Formula	Space group	Functional	Mean Fermi velocity [10⁵ m/s]
Al2CoMo	P4/mmm	PBE	3.925